First-principles data

With r2SCAN, we obtain for PtNi<sub>2</sub>Cu<sub>3</sub>(010) surface (No. 8) (3.9 Å thick) a DOS within ~0.2 eV of E<sub>F</sub> of 0.553 states/eV per atom and a max. atomic spin moment m<sub>s</sub> of 0.939 μB.
Calculations on RhCo<sub>2</sub>Al<sub>3</sub>(110) surface (No. 123) (4.1 Å thick) with r2SCAN yield a DOS within ~0.2 eV of E<sub>F</sub> of 0.603 states/eV per atom, a spin polarization ratio near the Fermi energy of -39.91 % and a max. atomic spin moment m<sub>s</sub> of 1.447 μB.
Calculations on LaY<sub>2</sub>In<sub>6</sub>(10-10) surface (No. 191) (14.7 Å thick) with LDA (remark: doubtful) yield a DOS within ~0.2 eV of E<sub>F</sub> of 0.621 states/eV per atom.
With vdW-DF-C09, we obtain for AuAg<sub>2</sub>S<sub>2</sub>(101) surface (No. 139) (3.6 Å thick) a DOS within ~0.2 eV of E<sub>F</sub> of 0.319 states/eV per atom.
With EV93, we obtain for Ba<sub>2</sub>Cu<sub>2</sub>BiS<sub>5</sub>(010) surface (No. 12) (8.1 Å thick) a DOS within ~0.2 eV of E<sub>F</sub> of 0.525 states/eV per atom.
With r2SCAN, we obtain for a (110) slab of HfTa<sub>4</sub>C<sub>5</sub> (tetratantalum hafnium pentacarbide) (No. 87) (10.0 Å thick) a DOS within ~0.2 eV of E<sub>F</sub> of 0.337 states/eV per atom.
With r2SCAN+D3(BJ)-ATM, we obtain for Ca<sub>5</sub>Pd<sub>4</sub>Ag(110) surface (No. 123) (9.9 Å thick) a DOS within ~0.2 eV of E<sub>F</sub> of 0.334 states/eV per atom.
Calculations on the (101) surface of La3Cu4P4O2 (I4/mmm) (7.9 Å film) with r2SCAN yield a DOS within ~0.2 eV of E<sub>F</sub> of 0.242 states/eV per atom.